DFT results

crystal	symmetry	system	functional	remark	result
PdW	P4/mmm	-	PW91	-	DOS within ~0.4 eV of EF 0.826 states/eV per atom
NbTaO4	Pmn21	-	DFT-r2SCAN	-	DOS within ~0.4 eV of EF 0.415 states/eV per atom
In₆NP₃Sb₂	P3m1	-	rSCAN	doubtful: the k-mesh, or the interpolation on it, may be too coarse	DOS within ~0.4 eV of EF 0.073 states/eV per atom
CrMo₆WN₈	Pm	-	DFT-r2SCAN	-	DOS within ~0.4 eV of EF 0.432 states/eV per atom
CrZr₁₀Sb₅	I422	-	revPBE	-	DOS within ~0.4 eV of EF 0.876 states/eV per atom
CdNiO₄	Imma	at 3 GPa	DFT (LDA)	-	DOS within ~0.4 eV of EF 0.244 states/eV per atom
MoNb₃O₈	C222	+1.5% uniaxial strain along [001], other dimensions held	DFT-PBEsol	-	DOS within ~0.4 eV of EF 0.164 states/eV per atom; energy relative to the unstrained structure 2.739 meV per atom; uniaxial stress (+ tensile, − compressive) 5.615 GPa
NiCo₂RuSi₈	Cmmm	at 5 GPa	DFT-PBE	-	DOS within ~0.4 eV of EF 0.317 states/eV per atom
CuAgCo	P3m1	+4.5% shear strain between [11-20] and [0001]	DFT-PBEsol	-	DOS within ~0.4 eV of EF 0.848 states/eV per atom; maximum local spin moment 1.639 μB; energy relative to the unstrained structure 3.958 meV per atom; shearing stress 2.130 GPa
PdFe2	C2/m	on the lattice of MnFe2	DFT-PBEsol	-	DOS within ~0.4 eV of EF 1.240 states/eV per atom; maximum local spin moment 1.181 μB
WNb₃Se₈	Imm2	-	PBE+D3(BJ)	doubtful	DOS within ~0.4 eV of EF 0.591 states/eV per atom
Hf2ZrNbO8	Amm2	+4.5% shear strain between [001] and [010]	DFT-r2SCAN	doubtful	DOS within ~0.4 eV of EF 0.299 states/eV per atom
Sn₄MoS₁₀	P3̄m1	at 4 GPa	vdW-DF-cx	doubtful: the average over energy may be far from the value at the Fermi level itself, and can even change the other way	DOS within ~0.4 eV of EF 0.188 states/eV per atom
Al8N5P3	P3m1	-	rSCAN	-	DOS within ~0.4 eV of EF 0.039 states/eV per atom
NiCo₂Li₃O₆	C2/m	-0.8% biaxial strain in the (001) plane	DFT-PBEsol	doubtful	DOS within ~0.4 eV of EF 0.429 states/eV per atom
RuSnSe₄	Cmmm	-	DFT-PBE	-	DOS within ~0.4 eV of EF 0.867 states/eV per atom